Task: estimate the r2SCAN-L result for Ca2CuIn (space group P4/mmm).
Answer: formation energy from the elements -0.27 eV/atom

Task: estimate the r2SCAN+D3(BJ)-ATM+SOC result for BiTeF (space group P3m1) (-0.8% uniaxial strain along [11-20]).
Answer: energy relative to the unstrained structure 0.313 meV/atom and uniaxial stress (+ tensile, − compressive) -0.498 GPa